Computed values

Q: What does r2SCAN with HSE06 band edges give for a Hf2Ga contact to Ge (110) (remark: this method failed its lab check)?
A: The ΦBn is 0.67 eV and the ΦBp is -0.02 eV.